Simulation summary

Within PBEsol, rock-salt BaO (+1.2% biaxial strain in the (001) plane) is found to have an E_strain of 2.616 meV atom⁻¹ and an average of the two in-plane principal stresses (tension taken as positive) of 1.638 GPa. Within r2SCAN+rVV10, tetragonal Cl4OW (No. 79) (+0.5% biaxial strain in the (001) plane) is found to have an E_strain of 0.091 meV atom⁻¹ and an average of the two in-plane principal stresses (tension taken as positive) of 0.124 GPa. Within SG4, hexagonal As2BaCa (No. 187) (+2% uniaxial strain along [1-100]) is found to have an E_strain of 2.067 meV atom⁻¹ and a longitudinal stress in uniaxial tension (+) or compression (−) of 1.132 GPa. monoclinic Ag2CsKO4 (No. 5) (-2% biaxial strain in the (001) plane) was studied in r2SCAN+D3(BJ), where its E_strain equals 2.823 meV atom⁻¹ and its average of the two in-plane principal stresses (tension taken as positive) equals -1.074 GPa. Within CHGNet 0.3.0 (machine-learned potential), cubic Cr3Ge (No. 223) (-1.5% biaxial strain in the (111) plane) is found to have an E_strain of 3.231 meV atom⁻¹ and an average of the two in-plane principal stresses (tension taken as positive) of -2.993 GPa. tetragonal HfN2Zn (No. 122) (+2.4% biaxial strain in the (001) plane) was studied in PBEsol, where its E_strain equals 6.459 meV atom⁻¹ and its average of the two in-plane principal stresses (tension taken as positive) equals 3.162 GPa. Within MS-PBEl, Si2N2O (Cmc21) (+1.12% shear strain between [001] and [100]) is found to have an E_strain of 0.323 meV atom⁻¹ and a shear stress of 0.692 GPa. Within PBEsol, monoclinic NbP2 (No. 12) (+3.6% uniaxial strain along [010], other dimensions held) is found to have an E_strain of 16.52 meV atom⁻¹ and a longitudinal stress in uniaxial tension (+) or compression (−) of 9.024 GPa. Within r2SCAN, triclinic BaCu2GeS3Se (No. 1) (+2% biaxial strain in the (100) plane) is found to have an E_strain of 4.702 meV atom⁻¹ and an average of the two in-plane principal stresses (tension taken as positive) of 1.599 GPa. Within MACE-MPA-0 (machine-learned potential), monoclinic Br2ClInSr (No. 11) (-2.4% biaxial strain in the (001) plane) is found to have an E_strain of 3.229 meV atom⁻¹ and an average of the two in-plane principal stresses (tension taken as positive) of -0.600 GPa. Within HSE12s, CdHg4SeTe4 (R3m) (+4.5% biaxial strain in the (11-20) plane, other dimensions held) is found to have an E_strain of 37.23 meV atom⁻¹ and an average of the two in-plane principal stresses (tension taken as positive) of 3.315 GPa. Within MACE-MPA-0+D3(BJ) (machine-learned potential), monoclinic Al2S3 (No. 12) (-3% biaxial strain in the (001) plane) is found to have an E_strain of 16.45 meV atom⁻¹ and an average of the two in-plane principal stresses (tension taken as positive) of -4.187 GPa. Within r2SCAN+rVV10, chalcopyrite CdSb2Sn (-2.4% biaxial strain in the (100) plane) is found to have an E_strain of 7.355 meV atom⁻¹ and an average of the two in-plane principal stresses (tension taken as positive) of -1.460 GPa. rhombohedral N3WY (No. 161) (-2% uniaxial strain along [11-20]) was studied in PBEsol, where its E_strain equals 2.885 meV atom⁻¹ and its longitudinal stress in uniaxial tension (+) or compression (−) equals -4.106 GPa. Within PBEsol, zinc-blende SZn (+0.5% biaxial strain in the (111) plane) is found to have an E_strain of 0.200 meV atom⁻¹ and an average of the two in-plane principal stresses (tension taken as positive) of 0.782 GPa. trigonal As3Ga2In2Sb (No. 156) (+0.8% uniaxial strain along [1-100]) was studied in r2SCAN, where its E_strain equals 0.338 meV atom⁻¹ and its longitudinal stress in uniaxial tension (+) or compression (−) equals 0.577 GPa. Within MACE-MPA-0+D3(BJ) (machine-learned potential), trigonal Ga4SeTe3 (No. 156) (+1.5% shear strain between [0001] and [11-20]) is found to have an E_strain of 0.282 meV atom⁻¹ and a shear stress of 0.210 GPa. trigonal AlGaNP (No. 156) (-2.25% uniaxial strain along [11-20], other dimensions held) was studied in SOGGA11, where its E_strain equals 5.008 meV atom⁻¹ and its longitudinal stress in uniaxial tension (+) or compression (−) equals -4.654 GPa. Within rVV10, trigonal Ga7InS2Se6 (No. 156) (-1% uniaxial strain along [11-20]) is found to have an E_strain of 0.616 meV atom⁻¹ and a longitudinal stress in uniaxial tension (+) or compression (−) of -0.789 GPa. tialite (Al2O5Ti) (+2.4% uniaxial strain along [010]) was studied in r2SCAN, where its E_strain equals 5.178 meV atom⁻¹ and its longitudinal stress in uniaxial tension (+) or compression (−) equals 6.781 GPa. Mg2CaBN3 (P63/mmc) (-1.5% biaxial strain in the (0001) plane) was studied in r2SCAN, where its E_strain equals 3.992 meV atom⁻¹ and its average of the two in-plane principal stresses (tension taken as positive) equals -3.086 GPa. rhombohedral AlAs4In4Sb (No. 160) (+2.25% shear strain between [1-100] and [11-20]) was studied in LDA, where its E_strain equals 1.377 meV atom⁻¹ and its shear stress equals 0.713 GPa. orthorhombic Si5Sn (No. 44) (-4.5% uniaxial strain along [001], other dimensions held) was studied in PBEsol, where its E_strain equals 19.47 meV atom⁻¹ and its longitudinal stress in uniaxial tension (+) or compression (−) equals -6.192 GPa. Within Stillinger-Weber (force field), CdZn5S4Se2 (P3m1) (+4.5% shear strain between [0001] and [11-20]) is found to have an E_strain of 4.182 meV atom⁻¹ and a shear stress of 1.388 GPa.